{"compound": "amorphous InZnO_x (In/Zn = 1/2)", "system": "O atom (bonded to 1 In and 3 Zn; 3.97 Å from the defect) at an O vacancy (charge 0; the missing O was bonded to 4 In; nearest metals In at 1.7 Å, In at 1.8 Å, In at 2.5 Å, Zn at 2.9 Å and In at 2.9 Å)", "method": "DFT (r2SCAN)", "remark": "not checked against measurements; a learned potential made the glass; includes a lasting rearrangement of the glass; with the core hole its sign may differ", "initial-state O 1s binding-energy shift (relative to its element's mean in the defect-free film) [eV]": 0.25, "initial-state O 1s binding-energy shift (relative to the same atom without the defect) [eV]": 0.20}
{"compound": "bare TiN(100) surface", "system": "MoO2Cl2 adsorbed on a full inhibitor layer of ethanethiol (bound by EtSH → C2H5S* + ½ H2; 5.0 per nm²), less one molecule per cell,, 1.78 nm² surface unit cell", "method": "transition-state theory on r2SCAN+rVV10", "remark": "not checked against measurements; its electronic state is in doubt; the inhibitors move aside, over an unknown barrier; with estimated vibrations", "Arrhenius activation energy of molecular desorption (400 °C) [eV]": 3.08, "log10 of the prefactor of molecular desorption in s⁻¹ (400 °C)": 19.1, "log10 of the rate constant of molecular desorption in s⁻¹ (250 °C)": -10.6, "log10 of the rate constant of molecular desorption in s⁻¹ (400 °C)": -3.9, "log10 of the rate constant of molecular desorption in s⁻¹ (550 °C)": 0.2}
{"compound": "reaction Al(acac)I2* → Al(acac)I* + I* on Al-terminated θ-CuAl2(001)", "system": "acac: acetylacetonate", "method": "optB88-vdW//rev-vdW-DF2", "remark": "the same calculation in rev-vdW-DF2 missed its lab check; an adsorbate has partly split", "activation barrier from the adsorbed reactant [eV]": 0.10}
{"compound": "a free-standing (110) film of 8 cation layers cut from polar orthorhombic (Pca21) ZrO2", "system": "polar axis c, with 3 NH3 taken up on each face per 37 Å² cell", "method": "one-shot HSE06 on r2SCAN+rVV10 orbitals and geometries", "remark": "not checked against measurements; some molecules are loosely bound and turn easily; sensitive to the arrangement of H; the k-mesh can miss a band edge", "ionisation energy (mean of both faces) [eV]": 5.94, "electron affinity (mean of both faces) [eV]": 0.71, "calculated band gap (counting any surface states) [eV]": 5.23}
{"compound": "beta-Si3N4", "space_group": "P63/m", "system": "interstitial Rh, net spin 1 μB at charge +2 and 2 μB at charge +1", "method": "DFT (r2SCAN)", "remark": "this method missed its lab check", "transition level above valence band (+2/+1) [eV]": 0.06, "transition level below conduction band (+2/+1) [eV]": 4.92}
{"compound": "hydroxylated (110) face of rutile SnO2 with 4.7 terminal OH and 4.7 bridging OH per nm²", "system": "reaction O-H* + InCl3 → O-InCl2* + HCl (first ligand exchange), surface cell area 1.29 nm²", "method": "r2SCAN+rVV10", "remark": "not checked against measurements; other bonds change too; sensitive to the slab's thickness", "reaction energy (from the separated reactants to the separated products) [eV]": -0.55, "reaction energy (from the separated reactants to the adsorbed products, before desorption) [eV]": -0.83, "desorption energy of the gaseous product [eV]": 0.28}
{"compound": "bare Mo(110)", "system": "Al atom (in AlCl; bonded to Cl, and to 4 Mo of the surface) of reacted AlCl3 (split into AlCl (on Mo) and 2 × Cl (on Mo)), coverage 0.89 per nm²", "method": "r2SCAN ΔSCF on r2SCAN+rVV10 geometries", "remark": "its lab check passed, but had no case like this; its calibration, in a metal, may not carry over; other products may be lower", "core-level Al 2p3/2 binding energy (from the Fermi level, calibrated to one measured line) [eV]": 72.49}
{"compound": "cation-codoped polar orthorhombic ZrO2 containing Sc (3.12% of cation sites) and Ta (3.12% of cation sites)", "system": "σ = 0, single SQS configuration, Zr30ScTaO64", "method": "r2SCAN+rVV10", "mean Bader charge of Sc [e]": 2.14, "mean Bader charge of Zr [e]": 2.69, "mean Bader charge of Ta [e]": 3.04, "mean Bader charge of O [e]": -1.34}
{"compound": "Ir(111)-(2×2)-O (θ = 1/4, fcc sites)", "system": "O atom (in CO; bonded to C) of reacted CoCp(CO)2 (split into C6H5CoO (on Ir) and CO (on Ir)), adsorbed at an areal density of 0.98/nm²", "method": "PBEsol ΔSCF on r2SCAN+rVV10 geometries", "remark": "its lab check passed, but had no case like this; other products may be lower", "core-level O 1s binding energy (from the Fermi level, calibrated to one measured line) [eV]": 532.29}
{"compound": "amorphous TiO2 with 4.1 OH per 100 Å² of surface", "system": "reaction [C2H3O2]* + MoCl5 → Cl* + [C2H3O2]MoCl4* at a full inhibitor layer of acetic acid (bound by AcOH + OH* → C2H3O2* + H2O; 4.1 per nm²), less one molecule per cell,, 1.46 nm² surface unit cell", "method": "r2SCAN+rVV10", "remark": "not checked against measurements; an unconfirmed saddle; one patch of a glass that a learned potential made; other bonds change too", "transition-state energy (relative to the separated reactants) [eV]": -0.10, "activation barrier (from the adsorbed state) [eV]": 1.12}
{"compound": "CH3N(C)CHC(a) → CH3NC(a) + CHC(a) on the cobalt (0001) surface", "method": "optB88-vdW//rev-vdW-DF2", "remark": "the same calculation in rev-vdW-DF2 missed its lab check", "activation barrier from the adsorbed reactant [eV]": 1.16}
{"compound": "monoclinic hafnium oxide", "space_group": "P2_1/c", "system": "nitrogen at the oxygen position, oxygen site having 3 hafnium neighbours, mean distance 2.08 Å, excess of spin-up over spin-down worth 1 μB at charge +4 and 0 μB at charge +3, charge +3 relaxed to a metastable form", "method": "DD-r2SCAN", "remark": "it has rearranged away from the named sites; one charge is never the lowest (negative U); such values missed their lab check", "relaxation energy (charge +4, from the geometry of charge +3) [eV]": 1.86, "Huang Rhys factor (charge +4, from the geometry of charge +3)": 55, "effective phonon energy (charge +4, along the +4/+3 configuration coordinate) [meV]": 30, "relaxation energy (charge +3, from the geometry of charge +4) [eV]": 1.84, "Huang Rhys factor (charge +3, from the geometry of charge +4)": 40, "effective phonon energy (charge +3, along the +4/+3 configuration coordinate) [meV]": 43}
{"compound": "amorphous In-Zn oxide (In:Zn = 1:1)", "system": "Zn atom (neighbours O at 1.85, 1.89 and 1.94 Å; nearest metal Zn at 2.93 Å; 2.16 Å from the defect) at an O vacancy (charge +2; the missing O was bonded to 1 In and 3 Zn; nearest metals Zn at 2.0 Å, Zn at 2.2 Å, Zn at 2.5 Å, In at 2.6 Å and Zn at 3.4 Å)", "method": "HSE06 on r2SCAN geometries", "remark": "such values missed their lab check; a learned potential made the glass", "quadrupole coupling C_Q of ⁶⁷Zn [MHz]": 53.2, "field-gradient asymmetry η": 0.34}
{"compound": "amorphous InGaO_x (In/Ga = 1/5)", "system": "O atom (bonded to 3 Ga; to 1 In and 2 Ga without the defect; 3.76 Å from the defect) at interstitial H (charge -1; as a hydroxyl; nearest metals Ga at 2.5 Å, In at 2.5 Å, Ga at 2.5 Å, Ga at 2.8 Å and In at 2.9 Å)", "method": "DFT (r2SCAN)", "remark": "not checked against measurements; a learned potential made the glass; metals trap two of the electrons, and in HSE06 such forms are almost never as stable as charge +1; without the cell's charged background, about 0.2 eV higher per unit of positive charge; with the core hole its sign may differ", "initial-state O 1s binding-energy shift (relative to its element's mean in the defect-free film) [eV]": -0.42, "initial-state O 1s binding-energy shift (relative to the same atom without the defect) [eV]": -0.37}
{"compound": "bare tungsten(110)", "system": "inhibitor layer of hexanethiol (bound by HexSH → C6H13S* + ½ H2), 1.48 nm² surface unit cell", "method": "r2SCAN+rVV10", "remark": "this method missed its lab check on layers' densities and losses", "saturation coverage (until sites run out or further molecules gain over 2.0 eV less than the first) [molecules per nm²]": 6.1}
{"compound": "gaseous GeF4(NCMe)⁻", "system": "doublet, in loosely held pieces, anion of: (acetonitrile)tetrafluorogermanium", "method": "ωB97X-D3(BJ)", "shortest Ge-F distance [Å]": 1.774, "Ge-N distance [Å]": 6.308}